Calculated properties

We ran a mean-field microkinetic model on optB88-vdW//rev-vdW-DF2 (worse than guessing on published processes) on thermal ALD of CoSi2 on Co/Si-terminated CoSi2(110) from Co(CH2CHCH2)(CO)3, then Si3H8 (doses: 10 Pa for 2 s then 100 Pa for 10 s, with 5 s purges) (remark: this model missed its lab check; the model has no sink for the precursor's carbon, so any that stays limits growth; no growth of CoSi2, with solid C favoured; that may be false, as this functional puts deposition too far uphill) and found that its net growth per cycle (GPC) of Co at 200 °C is 0.00 atoms/nm², its net growth per cycle (GPC) of Si at 200 °C is 0.00 atoms/nm², its net growth per cycle (GPC) of Co at 300 °C is 0.00 atoms/nm² and its net growth per cycle (GPC) of Si at 300 °C is 0.00 atoms/nm².
We ran a mean-field microkinetic model on optB88-vdW//rev-vdW-DF2 (worse than guessing on published processes) on thermal ALD of Co on Co(0001) from Co(EtCp)2, then O2, then NH3 (doses: 10 Pa for 2 s then 100 Pa for 10 s then 100 Pa for 10 s, with 5 s purges) (remark: this model missed its lab check; the model has no sink for the precursor's carbon, so any that stays limits growth; saturation is unsure, as dense layers rebuild the surface; no growth of Co, with solid Co3O4 favoured; that may be false, as this functional puts deposition too far uphill) and found that its net growth per cycle (GPC) of Co at 100 °C is 0.00 atoms/nm² and its net growth per cycle (GPC) of Co at 200 °C is 0.00 atoms/nm².